First-principles data

[TASK] Si-O• centre near the interface of SiO2 on Si(001), model 3, 5.4 Å into the amorphous SiO2 from interface 1 (remark: one site in one model; shallow levels aren't counted): stable charge state throughout the Si band gap = -1 e
[r2SCAN meta-GGA] •Si≡Si_2O defect in the near-interface region of HfO2/SiO2 on (001)-oriented Si (structural model 2), 0.6 Å into the Si from interface 1, the upper (001) face of Si against SiO2 (remark: one site in one model; shallow levels aren't counted): stable charge state throughout the Si band gap = 0.00 e
[r2SCAN meta-GGA] oxygen vacancy near the Si4O5N2/Si(001) interface, 1.3 Å into the amorphous Si4O5N2 from interface 2, at a site bonded to 2 Si (remark: one site in one model; shallow levels aren't counted): stable charge state throughout the Si band gap = 0.00 e
[HISS] Si2N• center near the Si3N4/Si(001) interface, 3.4 Å into the amorphous Si3N4 from interface 1 (remark: one site in one model; shallow levels aren't counted): stable charge state throughout the Si band gap = -1 e
[TASK] nitrogen vacancy near the Si2N2O/Si(001) interface, 4.6 Å into the amorphous Si2N2O from interface 2, at a site bonded to 3 Si (remark: one site in one model; shallow levels aren't counted): stable charge state throughout the Si band gap = 1 e
[HISS] threefold-coordinated Si site (two Si neighbors, one O neighbor) with F added to its dangling bond near the HfO2/Si(001) boundary, 0.6 Å into the Si from interface 2, the lower (001) face of Si against HfO2 (remark: one site in one model; shallow levels aren't counted; a lower structure may be missing): stable charge state throughout the Si band gap = 0.00 e
[HISS] interstitial O near the interfaces of the ZrO2/SiO2 stack on Si(001), 3.2 Å into the amorphous ZrO2 from interface 3, the second interface of SiO2 with ZrO2, bonded to 3 Zr at charge -2 (remark: one site in one model; shallow levels aren't counted): stable charge state throughout the Si band gap = -2 e